PET-OMAD-S (machine-learned potential) gives ZnHg3SSeTe2 (space group #8) a G_Hill of 14.85 GPa, a VRH-averaged elastic modulus E of 40.41 GPa, a maximum phonon frequency at Γ (simulation cell) of 277.5 1/cm, a ΔH_mix relative to Hg4SSeTe2 (I-42m) and Zn4SSeTe2 (I-42m) of 2.379 meV atom⁻¹, a Poisson's ratio (Voigt–Reuss–Hill average) of 0.360 and a longitudinal wave speed c_L in a polycrystal of 3.026 km/s.

PET-MAD-S 1.6+D3(BJ) (machine-learned potential) predicts that InAl4Sb4As (space group #8) has a G_Hill of 27.82 GPa, a VRH-averaged elastic modulus E of 71.07 GPa, a Poisson's ratio (Voigt–Reuss–Hill average) of 0.277, an empirically predicted hardness H_V of 4.201 GPa, a longitudinal wave speed c_L in a polycrystal of 4.448 km/s and a transverse sound velocity v_t of the polycrystalline aggregate of 2.469 km/s.

DFT (r2SCAN) gives YPdGa6 (space group #123) a G_Hill of 12.96 GPa, a VRH-averaged elastic modulus E of 37.09 GPa, a C11 of 97.97 GPa, a C12 of 76.45 GPa, a C13 of 87.56 GPa and a C33 of 118.9 GPa.

DFT-PBEsol gives Li2InBS4 (space group #82) a G_Hill of 23.32 GPa, a VRH-averaged elastic modulus E of 60.79 GPa, a C11 of 76.40 GPa, a C12 of 30.03 GPa and a C13 of 45.56 GPa.

DFT-PBEsol predicts that CdSc2O4 (space group #227) has a G_Hill of 57.71 GPa, a VRH-averaged elastic modulus E of 153.8 GPa, a C11 of 203.6 GPa, a C12 of 128.2 GPa, a C44 of 76.78 GPa and a maximum phonon frequency at Γ (simulation cell) of 624.9 1/cm.

MACE-MPA-0 (machine-learned potential) gives Cs5CuO2Te (space group #123) a G_Hill of 8.23 GPa, a VRH-averaged elastic modulus E of 21.71 GPa, a C11 of 33.99 GPa, a C12 of 12.84 GPa, a C13 of 12.52 GPa and a C33 of 36.33 GPa.

DFT-PBEsol gives AlPO4 (space group I-4) a G_Hill of 21.17 GPa, a VRH-averaged elastic modulus E of 46.07 GPa, a C11 of 64.30 GPa, a C12 of -28.54 GPa and a C13 of 12.17 GPa. As measured, AlPO4 (berlinite, P3121) has a shear modulus of 33 GPa (298 K, isotropic average, constant electric field).

rVV10 gives Hf2PtSSe5 (space group #156) a G_Hill of 24.01 GPa, a VRH-averaged elastic modulus E of 59.75 GPa, a C11 of 123.5 GPa, a C12 of 30.38 GPa and a C13 of 15.35 GPa.

PET-OMat-S (machine-learned potential) gives HfPdGa (space group #187) a G_Hill of 45.11 GPa, a VRH-averaged elastic modulus E of 120.8 GPa, a C11 of 226.2 GPa, a C12 of 112.0 GPa, a C13 of 95.26 GPa and a C33 of 127.5 GPa.

PET-MAD-S 1.6 (machine-learned potential) predicts that NbVB8 (space group C2/m) has a G_Hill of 244.5 GPa, a VRH-averaged elastic modulus E of 555.9 GPa, a maximum phonon frequency at Γ (simulation cell) of 945.9 1/cm, a ΔH_mix relative to VB4 (Immm) and NbB4 (Immm) of 42.35 meV atom⁻¹, a Poisson's ratio (Voigt–Reuss–Hill average) of 0.137 and a longitudinal wave speed c_L in a polycrystal of 11.27 km/s.

PET-MAD-S 1.6 (machine-learned potential) gives Pt6Al2B (space group #225) a G_Hill of 42.79 GPa, a VRH-averaged elastic modulus E of 120.3 GPa, a C11 of 308.9 GPa, a C12 of 162.9 GPa, a C44 of 29.47 GPa and a Poisson's ratio (Voigt–Reuss–Hill average) of 0.405.

SevenNet-0 (machine-learned potential) predicts that BaSr3Co2Pd2N2 (space group #69) has a G_Hill of 23.39 GPa, a VRH-averaged elastic modulus E of 61.94 GPa, a maximum phonon frequency at Γ (simulation cell) of 837.5 1/cm, a Poisson's ratio (Voigt–Reuss–Hill average) of 0.324, a longitudinal wave speed c_L in a polycrystal of 3.940 km/s and a transverse sound velocity v_t of the polycrystalline aggregate of 2.009 km/s.

PET-OMat-S (machine-learned potential) predicts that Pb2Zn2STe3 (space group #6) has a G_Hill of 15.53 GPa, a VRH-averaged elastic modulus E of 40.08 GPa, a Poisson's ratio (Voigt–Reuss–Hill average) of 0.290, a longitudinal wave speed c_L in a polycrystal of 2.861 km/s, a transverse sound velocity v_t of the polycrystalline aggregate of 1.554 km/s and a Debye temperature from elastic constants of 164.3 K.

PET-MAD-S 1.6+D3(BJ) (machine-learned potential) predicts that NaAlP2Se6 (space group #5) has a G_Hill of 15.69 GPa, a VRH-averaged elastic modulus E of 39.47 GPa and a Poisson's ratio (Voigt–Reuss–Hill average) of 0.258.

MACE-MPA-0+D3(BJ) (machine-learned potential) predicts that SrMgTi2O6 (space group #225) has a G_Hill of 98.38 GPa, a VRH-averaged elastic modulus E of 250.9 GPa, a maximum phonon frequency at Γ (simulation cell) of 884.8 1/cm, a Poisson's ratio (Voigt–Reuss–Hill average) of 0.275, a longitudinal wave speed c_L in a polycrystal of 8.546 km/s and a transverse sound velocity v_t of the polycrystalline aggregate of 4.759 km/s.

MACE-MPA-0 (machine-learned potential) gives VFeIrPt (space group Pmmm) a G_Hill of 141.7 GPa, a VRH-averaged elastic modulus E of 358.1 GPa, a Poisson's ratio (Voigt–Reuss–Hill average) of 0.263, a longitudinal wave speed c_L in a polycrystal of 5.423 km/s, a transverse sound velocity v_t of the polycrystalline aggregate of 3.073 km/s and a Debye temperature from elastic constants of 425.5 K.

SevenNet-l3i5 (machine-learned potential) gives NbRuMo4 (space group #35) a G_Hill of 51.18 GPa, a VRH-averaged elastic modulus E of 143.6 GPa, a Poisson's ratio (Voigt–Reuss–Hill average) of 0.403, a longitudinal wave speed c_L in a polycrystal of 5.614 km/s, a transverse sound velocity v_t of the polycrystalline aggregate of 2.261 km/s and a Debye temperature from elastic constants of 302.7 K.

SevenNet-0 (machine-learned potential) gives Ca2TaNbO7 (space group Cm) a G_Hill of 27.00 GPa, a VRH-averaged elastic modulus E of 73.15 GPa, a maximum phonon frequency at Γ (simulation cell) of 855.1 1/cm, a ΔH_mix relative to Ca2Nb2O7 (C2/m) and Ca2Ta2O7 (C2/m) of 0.087 meV atom⁻¹, a Poisson's ratio (Voigt–Reuss–Hill average) of 0.355 and a longitudinal wave speed c_L in a polycrystal of 5.322 km/s.

DFT-PBEsol gives alpha-calcium difluoride (initial space group: Immm) a G_Hill of 42.20 GPa, a VRH-averaged elastic modulus E of 108.9 GPa, a C11 of 166.6 GPa, a C12 of 46.89 GPa and a C44 of 33.29 GPa. In the lab, CaF2 (Fm-3m) shows a shear modulus of 42.7 GPa, a Young's modulus of 114 GPa (single crystal), a C11 of 164.2 GPa (single crystal, 298 K), a C12 of 43.98 GPa (single crystal, 298 K) and a C44 of 33.7 GPa (single crystal, 298 K, adiabatic).

PET-MAD-S 1.6 (machine-learned potential) predicts that HgZn5Se6 (space group #21) has a G_Hill of 25.87 GPa, a VRH-averaged elastic modulus E of 67.55 GPa, a Poisson's ratio (Voigt–Reuss–Hill average) of 0.306, a longitudinal wave speed c_L in a polycrystal of 3.986 km/s, a transverse sound velocity v_t of the polycrystalline aggregate of 2.108 km/s and a Debye temperature from elastic constants of 243.9 K.

PET-MAD-S 1.6 (machine-learned potential) gives Li4AuCl3 (space group #221) a G_Hill of 19.57 GPa, a VRH-averaged elastic modulus E of 48.84 GPa, a C11 of 59.02 GPa, a C12 of 18.92 GPa, a C44 of 19.26 GPa and a Poisson's ratio (Voigt–Reuss–Hill average) of 0.248.

MACE-MPA-0 (machine-learned potential) gives Ag4Cl3Br (space group I-42m) a G_Hill of 3.07 GPa, a VRH-averaged elastic modulus E of 8.90 GPa, a C11 of 31.99 GPa, a C12 of 29.92 GPa, a C13 of 30.11 GPa and a C33 of 32.45 GPa.

DFT-PBEsol predicts that HgZn3Se2Te2 (space group #156) has a G_Hill of 20.13 GPa, a VRH-averaged elastic modulus E of 53.43 GPa, a C11 of 76.62 GPa, a C12 of 39.05 GPa, a C13 of 33.05 GPa and a C33 of 102.6 GPa.

SevenNet-l3i5 (machine-learned potential) gives BaV2PdO8 (space group #147) a G_Hill of 22.99 GPa, a VRH-averaged elastic modulus E of 54.72 GPa, a C11 of 52.74 GPa, a C12 of 4.86 GPa, a C13 of 23.54 GPa and a C33 of 66.70 GPa.